Calculated properties

crystal; case; theory; net spin on all the Li atoms [electrons]; net spin on all the N atoms [electrons]; net spin on all the O atoms [electrons]; net spin on all the Zn atoms [electrons]
zincite (zinc oxide); Li–N defect pair (Li(i)–N(O)), charge +1, spin 1/2, about Cs symmetry; hybrid DFT (HSE06); 0.00; 0.73; 0.16; 0.10